We ran LDA on TlK4CuO2S (P4/mmm) and found that its bulk elastic modulus is 34 GPa.
We ran PET-OMat-S (machine-learned potential) on LaAgGa2Al (I-4m2) and found that its bulk elastic modulus is 74 GPa.
We ran MACE-MPA-0 (machine-learned potential) on Pt4AgTi3Cu2 (Pmmm) and found that its bulk elastic modulus is 161 GPa.
When Cs2Au2HfSe3S (P1) is calculated with PET-OMAD-S (machine-learned potential), the bulk elastic modulus is 28 GPa.
We ran r²SCAN on NbNiCuAl (F-43m) and found that its bulk elastic modulus is 183 GPa.
We ran SevenNet-0+D3(BJ) (machine-learned potential) on Zn2SeCl2 (P-3m1) and found that its bulk elastic modulus is 34 GPa.
We ran PET-OMAD-S (machine-learned potential) on Al2NP (Cm) and found that its bulk elastic modulus is 123 GPa.
When Ca3GeS4 (Pmm2) is calculated with PET-OMat-S (machine-learned potential), the bulk elastic modulus is 53 GPa.
When barium metatantalate (BaTa2O6) (C2/m) is calculated with MACE-MPA-0 (machine-learned potential), the bulk elastic modulus is 86 GPa.
We ran GGA-PBEsol on Mg2Al3InSe8 (R-3m) and found that its bulk elastic modulus is 64 GPa.
We ran GGA-PBEsol on RhPtZnIn (Pmmm) and found that its bulk elastic modulus is 185 GPa.
When Zr3Ti3Zn2Si (P-62m) is calculated with PET-OMAD-S (machine-learned potential), the bulk elastic modulus is 104 GPa.